First-principles data

An O atom (bonded to 3 Ga at 1.84 to 1.93 Å) (the higher in coupling of 2 such) in amorphous Ga-Zn oxide (Ga:Zn = 2:1) (defect-free, quenched sample 5) was studied in LAK on r²SCAN geometries (remark: such values missed their lab check; a learned potential made the glass), where its quadrupole coupling C_Q of ¹⁷O equals 5.47 MHz. An O atom (bonded to 1 In and 3 Zn; 2.97 Å from the defect) at an O vacancy with one H 4.1 Å away (charge -1; as H on metal; the missing O was bonded to 1 In and 3 Zn; the metals nearest to the vacant site are In at 1.4 Å, Zn at 1.8 Å, Zn at 2.1 Å, Zn at 2.7 Å and Zn at 3.3 Å) in amorphous In-Zn oxide (In:Zn = 1:3) was studied in DFT (r2SCAN) (remark: such values missed their lab check; a learned potential made the glass; it may ionize in a larger cell; metals trap two of the electrons, and in HSE06 such forms are almost never as stable as charge +1), where its quadrupole coupling C_Q of ¹⁷O equals 2.74 MHz and its field-gradient asymmetry η equals 0.81. Within r²SCAN on r²SCAN+rVV10 geometries, an N atom (in a molecule with no bond to the surface; bonded to 3 C and Al) of intact adsorbed AlH3(NMe3) on α-cristobalite SiO₂(101) surface with 4.9 single silanol groups per nm² (coverage 0.61 per nm²) is found to have a Bader charge of N (ground state) of -1.30 e, a Bader charge of N (with the core hole, counting its charge) of -1.23 e and an adsorbate's gain of Bader electrons with the core hole (which overstates the charge transfer) of 0.07. the reactant complex of the gas-phase reaction MoO2(acac)2 + C6H5OH → MoO(OC6H5)(acac)2(OH) (singlet; second reactant: a molecular model of a phenolic hydroxyl; surface modeled: an oxidised carbon mask, or a resist; acac: acetylacetonate) was studied in ωB97X-D3(BJ), where its H-O distance (bond that the reaction breaks) equals 0.98 Å, its H-O Mayer bond order (bond that the reaction breaks) equals 0.93, its Mo-O distance (bond that the reaction forms) equals 3.81 Å, its Mo-O Mayer bond order (bond that the reaction forms) equals 0.00, its H-O distance (bond that the reaction forms) equals 1.91 Å and its H-O Mayer bond order (bond that the reaction forms) equals 0.05. An In atom (with a share of the trapped electrons; neighbours O at 2.17, 2.20, 2.34, 2.41 and 2.56 Å; nearest metal In at 3.03 Å; 1.94 Å from the defect) at an O vacancy (charge 0; the missing O was bonded to 2 In, 1 Ga and 1 Zn; nearest metals In at 1.7 Å, In at 1.9 Å, Zn at 2.6 Å, Ga at 3.2 Å and Ga at 3.3 Å) in amorphous In-Ga-Zn oxide (In:Ga:Zn = 5:1:3) was studied in LAK on r²SCAN geometries (remark: such values missed their lab check, which had only other elements; a learned potential made the glass), where its quadrupole coupling C_Q of ¹¹⁵In equals -204 MHz and its field-gradient asymmetry η equals 0.63. Rh replacing one Ni atom in the topmost atomic layer of the Ni-terminated (100) surface of δ-Ni₂Si (axes b < a < c) was studied in r²SCAN+rVV10 on rescaled rev-vdW-DF2 geometries (remark: the same calculation in rev-vdW-DF2 missed its lab check on pure metals; run without spin, though it may be magnetic), where its segregation energy (from the like site 4.4 Å deep, negative if this site is favored) equals 0.08 eV. Within r²SCAN-D4//ωB97X-D3(BJ), the gas-phase proton-transfer reaction Sn(CH₃)₄ + HBr → Sn(CH₃)₃Br + CH₄ is found to have a reaction enthalpy at 298 K of -147.8 kJ/mol. Within RPBE ΔSCF on r²SCAN+rVV10 geometries, a W atom (in Cl4W; bonded to 4 Cl, and to 4 Cu of the surface) of the adsorbed product of the step WCl5 → WCl4* + Cl* on bare Cu(111) (coverage 1.14 per nm²) (remark: not checked against measurements; may be in another magnetic state; the product may have lower forms; less sure for a transition metal in a compound) is found to have a core-level W 4f7/2 binding-energy shift (relative to W bonded to 6 F in gaseous WF6, after adding the adsorbate-free surface's work function) of -8.95 eV. The reaction N-AlEt2* + N2H4 → N-AlEt(NHNH2)* + C2H6 (co-reactant's ligand exchange; following N-H* + AlEt3 → N-AlEt2* + C2H6; the grafted Al is bonded to one N and two NH2 of the surface) on NH₂/NH-terminated β-Si₃N₄(0001) (6.0 and 6.0 nm⁻², respectively) (1.50 nm² cell) was studied in RPBE//r²SCAN+rVV10 (remark: not checked against measurements), where its adsorption energy before reaction (negative if bound) equals -0.05 eV, its reaction energy (from the separated reactants to the separated products) equals -0.98 eV, its reaction energy (from the separated reactants to the separated products, at the best site found) equals -1.47 eV, its reaction energy (from the separated reactants to the adsorbed products, before desorption) equals -0.83 eV and its desorption energy of the gaseous product equals -0.15 eV. A Ga atom (bonded to 5 O; 3.58 Å from the defect) at an O vacancy (charge +2; the missing O was bonded to 1 In and 3 Ga; nearest metals Ga at 2.2 Å, Ga at 2.3 Å, Ga at 2.3 Å, In at 2.7 Å and Ga at 3.0 Å) in amorphous ternary oxide containing indium and gallium in a mole ratio of 1 to 1 was studied in DFT (r2SCAN) (remark: not checked against measurements; a learned potential made the glass; without the cell's charged background, about 0.2 eV higher per unit of positive charge; with the core hole its sign may differ), where its initial-state Ga 1s binding-energy shift (relative to its element's mean in the defect-free film) equals 0.19 eV and its initial-state Ga 1s binding-energy shift (relative to the same atom without the defect) equals 0.30 eV. N(CH₃)₃* → CH₃N(CH₂)CH₃* + H* on η2-CuAl(001) (Al/Cu-terminated, axis convention b < c < a) was studied in rev-vdW-DF2 (remark: this method missed its lab check), where its activation barrier from the adsorbed reactant equals 1.50 eV and its energy of the transition state relative to the gas-phase reactant equals 0.26 eV. The Ag_Zn–Ga_Zn center in wurtzite ZnO (in its lowest form at each charge) was studied in DD-r²SCAN (remark: not checked against measurements), where its lowest principal value of the elastic dipole (positive if it expands the crystal) (charge 0) equals 6.5 eV, its middle principal value of the elastic dipole (positive if it expands the crystal) (charge 0) equals 6.5 eV and its highest principal value of the elastic dipole (positive if it expands the crystal) (charge 0) equals 7.5 eV. The P_Ge–V_Ge center in α-Ge (at the measured lattice, charge 0, spin 1/2, about Cs symmetry) was studied in r²SCAN on HSE06 geometries (remark: probably depends on the cell's size; sensitive to the k-mesh), where its net spin on all the Ge atoms equals 0.99 electrons and its net spin on all the P atoms equals 0.01 electrons. An O atom (bonded to 3 In and 1 Ga at 2.00 to 2.30 Å) in amorphous indium gallium zinc oxide with an atomic ratio of In:Ga:Zn = 1:4:1 (defect-free, quenched sample 8) was studied in r²SCAN with semicore states (remark: such values missed their lab check; a learned potential made the glass), where its quadrupole coupling C_Q of ¹⁷O equals 3.30 MHz. Within r²SCAN on r²SCAN+rVV10 geometries, the reaction C=C + HBr → C(Br)-CH of one molecule with one C=C bond in amorphous hydrogenated carbon (a-C:H) containing 36 at.% hydrogen (C₉₆H₅₄ model) (at one 1.35 Å bond picked for a low transition state, with the attacked C bonded to 1 H and 2 C, and the double bond's other C to 1 H and 2 C at angles of 118° and 125° to the bond) (remark: the same calculation in r2SCAN+rVV10 missed its lab check on reaction energies; the glass is a bond-switching model) is found to have a reaction energy (from the free gas and the empty glass, negative if favourable) of 0.14 eV. A Ga atom (bonded to 5 O; 3.48 Å from the defect) at interstitial H (charge -1; as a hydroxyl; nearest metals In at 2.8 Å, In at 2.8 Å, In at 3.0 Å, In at 3.0 Å and In at 3.2 Å) in amorphous ternary oxide containing indium and gallium in a mole ratio of 2 to 1 was studied in HSE06 on r²SCAN geometries (remark: such values missed their lab check; a learned potential made the glass; metals trap two of the electrons, and in HSE06 such forms are almost never as stable as charge +1; includes a lasting rearrangement of the glass), where its quadrupole coupling C_Q of ⁷¹Ga equals -18.8 MHz.